| compound | space group | case | theory | remark | result |
|---|---|---|---|---|---|
| GaN | P6<sub>3</sub>mc | Li interstitial at a threading edge dislocation, Burgers vector 1/3⟨11-20⟩, line along [0001], glide plane (1-100), core structure: 5/7 ring, one defect per 10.4 Å of line | HSE06 on r2SCAN geometries | not checked against measurements | equilibrium charge state q at the dislocation core for E<sub>F</sub> = E<sub>VBM</sub> + 51% of E<sub>g</sub> 1 e; most stable charge state in the bulk with the Fermi level 51% of the way up the gap 1 e; ε(+1/0) − E<sub>VBM</sub>,bulk at the core 1.79 eV; ε(0/-1) − E<sub>VBM</sub>,bulk at the core 2.27 eV |
| glassy InGaZnO<sub>4</sub> | - | O atom (bonded to 3 In and 1 Zn; 2.67 Å from the defect) at interstitial H (charge +1; as a hydroxyl; nearest metals Zn at 2.2 Å, In at 2.5 Å, In at 2.6 Å, Ga at 2.6 Å and In at 2.7 Å) | LAK on r2SCAN geometries | such values missed their lab check; a learned potential made the glass | ¹⁷O quadrupole coupling C_Q (eQV_zz/h) 2.32 MHz |
| aqueous cleavage of the Si-H bond of SiH(SiH3)2-H (a cluster model of silicon) by water (helped by ethylenediamine) | - | 3 extra explicit H2O, [etchant] = 1 M, associative pathway | LC-ωPBE-D3(BJ)/SMD//B3LYP-D4 | this method missed its lab check | G<sub>rel</sub> of the reactant complex (RC) at 25 °C, with the infinitely separated reactants set to zero 28.6 kJ/mol; G<sub>rel</sub> of the 1st TS (forming Si–O bond, 25 °C, zero at separated reactants) 66.5 kJ/mol; Gibbs free energy of the intermediate (adduct) relative to the separated reactants at 25 °C 59.5 kJ/mol; G<sub>rel</sub> of the second TS (Si–H bond rupture with H transfer, 25 °C, zero at the isolated reactants) 82.1 kJ/mol; Gibbs free energy of the product complex relative to the separated reactants at 25 °C -34.8 kJ/mol |
| the reaction Mo(NH)Br2* → MoBr2* + NH* on Mo/N-terminated β-Mo2N(001) | - | - | optB88-vdW//rev-vdW-DF2 | the same calculation in rev-vdW-DF2 missed its lab check; the saddle has no imaginary mode on a rigid slab | transition-state energy relative to the adsorbed reactant 0.71 eV |